Computed values

amorphous HfO2 with a surface OH density of 6.7 nm⁻², surface Hf atom (bonded to 6 O, and to Cl of the adsorbate; 1.4 Å below the adsorbate-free surface's top heavy atom) beside intact adsorbed TaCl5, coverage 0.84 per nm² by r2SCAN+rVV10 (remark: one small patch, and a learned potential made the glass; a bond of the surface opens) -> smallest bonded Hf–O distance 2.02 Å, longest Hf–O bond 2.27 Å, distance from surface Hf to the bonded Cl atom of the adsorbate 2.66 Å
gas-phase dissociation MeCHO⁺ → CH2CHO⁺ (rearranged) + H, parent molecule: acetaldehyde by ωB97M-V//ωB97X-D3(BJ) (remark: not checked against measurements) -> D(0 K) 3.00 eV
SiHCl3 adsorbed on the W(110)(2×1)-O surface with O in threefold hollows at 1/2 ML, coverage 0.88 per nm², intact by r2SCAN+rVV10 (remark: not checked against measurements; at best metastable, as a reacted form is lower in r2SCAN+rVV10) -> adsorption energy (negative if bound) -0.51 eV
L12 ScIr3 (Pm-3m), r2SCAN structure by PBEsol + Boltzmann transport with a constant mean free path (remark: the same calculation in r2SCAN missed its lab check) -> ordinary low-field Hall coefficient R_H at 295 K (negative for electrons) 0.460 ×10⁻¹⁰ m³/C
uncovered Ru(0001) surface, reaction MoCl4* → MoCl3* + Cl* (further dissociation; following MoCl5 → MoCl4* + Cl*; the grafted Mo is bonded to one Ru of the surface), 1.01 nm² cell by r2SCAN+rVV10 (remark: other bonds change too) -> ZPE correction to the reaction energy 0.00 eV
t-ZrO2 (112) slab in vacuum (P42/nmc, 8 cation layers), indexed on a 3.6 × 3.6 × 5.2 Å cell, at +3% biaxial strain, bare by one-shot HSE06 on r2SCAN+rVV10 orbitals and geometries (remark: not checked against measurements; it may have no barrier to the lower form; only metastable) -> surface energy (mean of both faces, relative to the equally strained crystal) 1.47 J m⁻², E_rel (ref. bulk m-phase, P21/c, at zero strain) 593.6 meV per cation
surface step SiH3CH3(ads) → SiH2CH3(ads) + H(ads) on CsCl-structured RuSi(110) with mixed Ru/Si termination by harmonic transition-state theory on rev-vdW-DF2 (remark: this method missed its lab check on barriers; it probably has a faster way to split) -> log10(k_1/s⁻¹), forward step, T = 200 °C 10.0, log10(k_1/s⁻¹), forward step, T = 300 °C 10.6, log10(k_1/s⁻¹), forward step, T = 400 °C 11.1, log₁₀(k_−1/s⁻¹), reverse step, per site with θ = 1 for each reacting adsorbate, T = 300 °C 10.3, log10 of the reactive sticking coefficient at 300 °C 0.0
Σ13 [-111](431) symmetrical tilt grain boundary in fcc gold by r2SCAN -> min. Au-Au interatomic distance, d_min 2.67 Å
polar orthorhombic (Pca21) Hf0.5Zr0.5O2 with uncompensated vacancies on 3.12% of the O sites, stress-free, one quasi-random Hf16Zr16O62 cell, uniform polarization reversal with oxygen crossing the cation planes, through Pbcm by PBEsol (remark: not checked against measurements) -> polarization switching barrier 129.4 meV per formula unit, energy of the polarization-reversed state with respect to the starting state, for a fixed dopant arrangement 1.5 meV per formula unit, switched charge density along c divided by two (P_s) 65.1 μC/cm²
the gas-phase dissociative ionization e⁻ + Ta(OMe)3 → Ta(OMe)2 + OCH3⁺ (rearranged) + 2 e⁻ by B2GP-PLYP-D3(BJ)//ωB97X-D3(BJ) (remark: not checked against measurements; a ground state's spin is unsure) -> thermodynamic energy threshold E_thr at 0 K 12.04 eV
the gas-phase reaction MoO2Cl2(NCMe) → MoO2Cl2 + MeCN, NCMe: acetonitrile by PBE0-D3(BJ) -> Mo-N bond length to the leaving ligand in the reactant 2.466 Å, total bond order to the leaving ligand (Wiberg-Mayer analysis) 0.18, relaxed force constant of the dissociating bond 34 N/m, q_Bader(leaving ligand) in the reactant 0.05 e, D_e (frozen fragment geometries) 65 kJ mol⁻¹
Gd-doped tetragonal (P42/nmc) ZrO2 with Gd on 12.5% of cation sites and compensating vacancies on 3.12% of O sites, clamped to the polar phase's (001) plane at -2% biaxial strain, in its own lowest orientation, one quasi-random Zr28Gd4O62 cell by r2SCAN+rVV10 -> effective CN of Gd 7.8, average bond length of Gd 2.352 Å, effective CN of Zr 6.7, average bond length of Zr 2.148 Å, effective CN of O 3.5, average bond length of O 2.167 Å
gas-phase ion-pair formation e⁻ + GaCl3(thf) → GaCl2(thf)⁺ + Cl⁻ + e⁻, thf: tetrahydrofuran by PBE0-D3(BJ)//ωB97X-D3(BJ) (remark: not checked against measurements) -> thermodynamic energy threshold E_thr at 0 K 7.23 eV
Si(OH)3-N(SiH3)2 + HCl reaction in water (Si–N bond breaking, silicon nitride cluster model), 3 further explicit waters, etchant at 1 mol/L, its parts already together, direct path with no adduct by ωB97M-V/SMD//B3LYP-D4 (remark: this method missed its lab check) -> Gibbs free energy of the reactant complex relative to the separated reactants at 25 °C 15.0 kJ mol⁻¹, ΔG‡ relative to separated reactants (Si-Cl forming, Si-N breaking, 25 °C) 55.0 kJ mol⁻¹, ΔG(separated reactants → product complex) at 25 °C 21.4 kJ mol⁻¹
gaseous Ti(OiPr)2⁻, doublet, anion of: diisopropoxotitanium by PBE0-D3(BJ)//ωB97X-D3(BJ) -> electronic energy of the quartet relative to the doublet 0.37 eV
bare TiN(100) surface, reaction Mo(C6H6)2 → C12H11Mo* + H* (by C-H scission, on the surface's metal atoms) at a full inhibitor layer of bis(dimethylamino)dimethylsilane (bound by SiMe2(NMe2)2 → SiC4H12N* + C2H6N*; 1.1 per nm²), less one molecule per cell,, 1.78 nm² cell by rev-vdW-DF2//r2SCAN+rVV10 (remark: not checked against measurements; a structure isn't fully relaxed; its electronic state is in doubt) -> ΔE_TS (vs. separated reactants) 0.84 eV, shift of the transition-state energy by the inhibitor, inhibited less uninhibited surface, each at its best site 0.36 eV, reaction energy from the separated reactants to the adsorbed products -0.16 eV
reaction Cu(P(CH3)3)(acac)(g) + 3 Al(C2H5)3(g) → CuAl2(s) + Al(C2H5)2(acac)(g) + P(CH3)3(g) + 7 C2H4(g) + 7/2 H2(g), acac: acetylacetonate by optB88-vdW//rev-vdW-DF2 (remark: this method missed its lab check, putting depositions too far uphill) -> electronic contribution to the reaction energy 3.47 eV, Δ_rG at 200 °C, p_i = 1 bar for every gas -2.55 eV, Δ_rG at 300 °C, p_i = 1 bar for every gas -3.60 eV, Δ_rG at 400 °C, p_i = 1 bar for every gas -4.63 eV
H2O* + F* -> HF* + OH* on Mo (111) by optB88-vdW//rev-vdW-DF2 (remark: the same calculation in rev-vdW-DF2 missed its lab check; a lower minimum lies just before the saddle) -> energy barrier measured from the isolated adsorbed reactants 0.57 eV
amorphous phase of In-Ga-Zn-O with 1:3:6 cation stoichiometry, O atom (bonded to 2 Ga and 1 Zn; 3.49 Å from the defect) at an O vacancy holding two H (charge +2; as one H on metal and a hydroxyl; the missing O was bonded to 1 In, 1 Ga and 1 Zn; nearest metals Ga at 2.1 Å, Zn at 2.5 Å, In at 2.7 Å, Zn at 3.3 Å and Ga at 3.5 Å) by HSE06 on r2SCAN geometries (remark: such values missed their lab check; a learned potential made the glass) -> ¹⁷O quadrupole coupling constant (C_Q) 5.62 MHz
CdSe (F-43m), 3-layer microtwin on (111), both faces together, repeated every 53 Å by r2SCAN (remark: not checked against measurements; a shift away from the gap comes only from the repetition) -> calculated bandgap narrowing -0.005 eV, valence-band offset relative to the perfect crystal (positive when the edge is higher) 0.004 eV, conduction band minimum relative to that of the pristine bulk 0.008 eV
4H-SiC(0001), with one OH on each top Si atom, reaction O-H* + Hf(NMe2)4 → O-Hf(NMe2)3* + HNMe2 (first ligand exchange), 0.98 nm² cell by RPBE//r2SCAN+rVV10 (remark: r2SCAN+rVV10 missed its lab check on barriers; a barrierless path may exist; a lower path may exist; includes a rearrangement after desorption; on the hexagonally stacked one of this polytype's two terraces) -> effective energy barrier including the desorption step (largest climb from any state to any later state) 1.88 eV
electron-attachment-induced fragmentation of vapor-phase PHBr2 into PBr2⁻ and neutral H by r2SCAN-D4//ωB97X-D3(BJ) (remark: not checked against measurements) -> thermodynamic energy threshold E_thr at 0 K 1.26 eV
Cu at the Σ5 (210)[001] symmetric tilt grain boundary in fcc Al, most stable interstitial site, one solute atom per 0.89 nm² by r2SCAN (remark: this method missed its lab check) -> solute segregation energy, referenced to a substitutional site in bulk Al (negative values favour segregation) -0.57 eV
coincidence interface of Cu(111) with O-terminated α-Al2O3(0001), matched at 13:4 surface cells, rotated by 13.9°, Al2O3 strained by -4.2% and -4.2% by r2SCAN (remark: this method missed its lab check; an idealized interface; the partner is strained, as a thick film wouldn't be; the bare oxygen-rich face may have a lower form) -> work of adhesion, W_ad 4.87 J m⁻², W_sep, each face keeping its interfacial atoms 5.43 J m⁻²